Q: What does LDA (VWN) give for ZrS₂ (I4₁/amd) (remark: doubtful: it includes the strain energy of another functional's geometry)?
A: The energy difference ΔE with respect to the Fm-3m phase is -119.4 meV per atom.